Computed values

compound & functional & remark & result \\
\hline
Pm-3m ScPt3(100) on P-3m1 CaZn2P2(10-11) & r²SCAN+rVV10 with HSE06 band edges & this method failed a lab check: a barrier's change between two metals on one substrate & Schottky barrier Φn 1.03 eV; Schottky barrier Φp 0.463 eV \\
P4/mmm FePt(100) on Cmc21 Gd3GaO6(110) & r²SCAN+rVV10 with HSE06 band edges & this method failed a lab check: a barrier's change between two metals on one substrate; 4f levels left out & Schottky barrier Φn 2.51 eV; Schottky barrier Φp 2.82 eV \\
NiSb2(010) (Pnnm) contact on BaCu4S3(010) (Cmcm) & r²SCAN+rVV10 with HSE06 band edges & this method failed a lab check: a barrier's change between two metals on one substrate & Schottky barrier Φn 0.378 eV; Schottky barrier Φp 0.488 eV \\
Rh(111)–ZnGa2O4(001) (spinel structure) interface & r²SCAN+rVV10 with HSE06 band edges & - & Schottky barrier Φn 1.38 eV \\
ML SnSe in contact with Ir(111) & r²SCAN+rVV10 with HSE06 band edges & this method failed a lab check: a barrier's change between two contacts, against spectra & Schottky barrier Φn 0.714 eV; Schottky barrier Φp 0.831 eV \\
Tm deposited on SiGe(100) & r²SCAN with HSE06 band edges & 4f levels left out & Schottky barrier Φn 0.264 eV; Schottky barrier Φp 0.770 eV \\
Dy(0001) (P6_3/mmc) contact on RuAs2(001) (Pnnm) & r²SCAN+rVV10 with HSE06 band edges & this method failed a lab check: a barrier's change between two metals on one substrate; 4f levels left out & Schottky barrier Φn 0.543 eV; Schottky barrier Φp 0.455 eV \\
Pt(100) (Fm-3m) contact on Bi2S3(100) (Pnma), fit 2 & r²SCAN+rVV10 with HSE06 band edges & this method failed a lab check: a barrier's change between two metals on one substrate & Schottky barrier Φn 0.299 eV; Schottky barrier Φp 1.33 eV \\
MgPd(111) (Pm-3m) contact on SrMoO4(001) (I4_1/a) & r²SCAN+rVV10 with HSE06 band edges & this method failed a lab check: a barrier's change between two metals on one substrate & Schottky barrier Φn 0.413 eV; Schottky barrier Φp 4.77 eV \\
Co2MnGe(111) (Fm-3m) contact on Cs2TeBr6(111) (Fm-3m) & r²SCAN+rVV10 with HSE06 band edges & this method failed a lab check: a barrier's change between two metals on one substrate & Schottky barrier Φn 0.507 eV; Schottky barrier Φp 1.93 eV \\
ML PdS2 in contact with RuAl(110) & r²SCAN+rVV10 with HSE06 band edges & the sheet didn't stay whole; this method failed a lab check: a barrier's change between two contacts, against spectra & Schottky barrier Φn 0.810 eV; Schottky barrier Φp 1.43 eV \\
Mo(100) (Im-3m) contact on ScTaO4(010) (P2/c) & r²SCAN+rVV10 with HSE06 band edges & this method failed a lab check: a barrier's change between two metals on one substrate & Schottky barrier Φn 1.10 eV; Schottky barrier Φp 4.70 eV \\
MoP(0001) (P-6m2) contact on SrF2(111) (Fm-3m) & r²SCAN+rVV10 with HSE06 band edges & this method failed a lab check: a barrier's change between two metals on one substrate & Schottky barrier Φn 2.28 eV; Schottky barrier Φp 6.79 eV \\
PtIn2(110) (Fm-3m) contact on Cu2SiS3(010) (Cc) & r²SCAN+rVV10 with HSE06 band edges & this method failed a lab check: a barrier's change between two metals on one substrate & Schottky barrier Φn 1.44 eV; Schottky barrier Φp 1.07 eV \\
Fm-3m NbN(100) on Pnma YScO3(001) & r²SCAN+rVV10 with HSE06 band edges & this method failed a lab check: a barrier's change between two metals on one substrate & Schottky barrier Φn 2.22 eV; Schottky barrier Φp 4.09 eV \\
monolayer WSSe (Se side down) on Nb(110) & r²SCAN+rVV10 with HSE06 band edges & this method failed a lab check: a barrier's change between two contacts, against spectra & Schottky barrier Φn 0.877 eV; Schottky barrier Φp 1.05 eV \\